Calculated properties

thulium tritelluride [Cmcm] was studied in rev-vdW-DF2, where its theoretical density equals 7.81 g/cm³, its formation energy with respect to competing phases equals -18 meV/atom and its DOS(EF) equals 0.25 per eV per atom.
Experimentally, IrK3Cl6 (phase not stated) has a formation enthalpy of -1565 kJ/mol. IrK3Cl6 [P21/c] was studied in r²SCAN, where its enthalpy of formation equals -1.64 eV atom⁻¹.